Simulation summary

Cu2ZnGeSeSTe2 (space group Cm) by r²SCAN → mean density of states in a window of roughly ±0.2 eV centred on E_F 0.068 states/eV per atom
Ti5Mo (space group P-1) by OFR2 → mean density of states in a window of roughly ±0.2 eV centred on E_F 1.192 states/eV per atom
BaPt₂Ga₂ (space group #139), in the BaAu₂Ga₂ lattice by vdW-DF2 → mean density of states in a window of roughly ±0.2 eV centred on E_F 0.534 states/eV per atom
CuSbSn (space group #129) by GGA-PBEsol (remark: doubtful) → mean density of states in a window of roughly ±0.2 eV centred on E_F 0.307 states/eV per atom